Computed values

cubic BAs (F-43m), Re atom occupying a B lattice site; r2SCAN; d_min(Re–As), q = 0: 2.27 Å; Δr(Re) from the lattice site, q = 0: 0.03 Å
the reaction cyclo[CH(O)CHCHCH2CHCH]* + O* → cyclo[CH(O)CHCHCHCHCH]* + OH* on Rh(100); harmonic transition-state theory on r²SCAN+rVV10//rev-vdW-DF2 (remark: the same calculation in rev-vdW-DF2 missed its lab check on barriers); 200 °C forward rate constant per site at unit coverages, log10(k/s⁻¹): 2.2; 300 °C forward rate constant per site at unit coverages, log10(k/s⁻¹): 4.1; 400 °C forward rate constant per site at unit coverages, log10(k/s⁻¹): 5.4